Simulation summary

When a neutral native P interstitial (P_i) in AlPS2Se2 (P-4) (24 atoms per supercell, pure elements as reference) is calculated with PBE+D3(BJ), the E_f is 1.22 eV. When the (100) surface of ordered PdGe0.5Si0.5 (P2_1) (14.8 Å thick) is calculated with r²SCAN (remark: doubtful: it includes the strain energy of another functional's geometry), the surface energy σ is 0.63 J/m². When ordered Mg2Si0.5Ge0.5 (P4/mmm) is calculated with PBE0 (remark: doubtful: it includes the strain energy of another functional's geometry), the ΔH_mix relative to Mg2Ge (Fm-3m) and Mg2Si (Fm-3m) is -0.005 meV atom⁻¹. We ran MACE-MPA-0 (machine-learned potential) on the (010) surface of Ti5Nb (Cm) (8.5 Å film) and found that its surface energy σ is 1.87 J/m².